Simulation summary

Formula & Symmetry & Functional & Atomic volume [Å^3/atom] \\
\hline
trigonal KZrS2 & P-3m1, No. 164 & r2SCAN & 22.8 \\